Gd3Mn2C6 [P63/m] | r²SCAN | maximum ρλ over the transport axes 51.0 ×10⁻¹⁶ Ω m² | current spin polarization 18 %
Ba2Mg4ZnGa3 [P-4m2] | r²SCAN | maximum ρλ over the transport axes 24.2 ×10⁻¹⁶ Ω m²
SrCe5P6 [C2/m] | r²SCAN+rVV10 | maximum ρλ over the transport axes 72.1 ×10⁻¹⁶ Ω m² | current spin polarization -27 %
Ir3In2S2 [R-3m] | r²SCAN | maximum ρλ over the transport axes 19.0 ×10⁻¹⁶ Ω m²
MnRhGa [P63/mmc] | r²SCAN | maximum ρλ over the transport axes 19.2 ×10⁻¹⁶ Ω m² | current spin polarization -7 %
LaCuGa [C2/m] | r²SCAN | maximum ρλ over the transport axes 24.2 ×10⁻¹⁶ Ω m²
La8Bi3As3 [C2] | r²SCAN+rVV10 | maximum ρλ over the transport axes 53.2 ×10⁻¹⁶ Ω m² | current spin polarization -13 %
Y3IrGa3Ge2 [P-62m] | r²SCAN | maximum ρλ over the transport axes 39.6 ×10⁻¹⁶ Ω m²
Hf2AuSi2 [P4/mbm] | r²SCAN | maximum ρλ over the transport axes 28.6 ×10⁻¹⁶ Ω m²
Nb4VMo [P-3m1] | r²SCAN | maximum ρλ over the transport axes 6.93 ×10⁻¹⁶ Ω m² | current spin polarization 1 %
FeCuSb2 [P-3m1] | r²SCAN | maximum ρλ over the transport axes 20.3 ×10⁻¹⁶ Ω m²
La3RuSi2 [Pnma] | r²SCAN | maximum ρλ over the transport axes 99.7 ×10⁻¹⁶ Ω m²
Sc6C2Bi3 [I4/mmm] | r²SCAN | maximum ρλ over the transport axes 176 ×10⁻¹⁶ Ω m²
La4CuAu2Sb8 [I-42m] | r²SCAN+rVV10 | maximum ρλ over the transport axes 51.0 ×10⁻¹⁶ Ω m²
Cr5RuRh6 [Immm] | r²SCAN | maximum ρλ over the transport axes 12.0 ×10⁻¹⁶ Ω m²
Ag6Au5Sb [C2/m] | r²SCAN | maximum ρλ over the transport axes 14.7 ×10⁻¹⁶ Ω m²
BaLaNiO4 [I4mm] | r²SCAN+U | maximum ρλ over the transport axes 497 ×10⁻¹⁶ Ω m² | current spin polarization 100 %
CrMnFe14 [Cmmm] | r²SCAN | maximum ρλ over the transport axes 13.7 ×10⁻¹⁶ Ω m² | current spin polarization 58 %
Y6As3P2Te [C2/m] | r²SCAN | maximum ρλ over the transport axes 49.0 ×10⁻¹⁶ Ω m²
CrFe3As4 [Pm] | r²SCAN | maximum ρλ over the transport axes 42.5 ×10⁻¹⁶ Ω m²
Zr4InPN2 [P-6m2] | r²SCAN | maximum ρλ over the transport axes 28.7 ×10⁻¹⁶ Ω m²
Sr3Pt2Sn4 [C2/m] | r²SCAN | maximum ρλ over the transport axes 41.9 ×10⁻¹⁶ Ω m²
W3BC [Cmcm] | r²SCAN | maximum ρλ over the transport axes 17.3 ×10⁻¹⁶ Ω m²
La5Pd2Pt5 [C2/m] | r²SCAN | maximum ρλ over the transport axes 28.3 ×10⁻¹⁶ Ω m²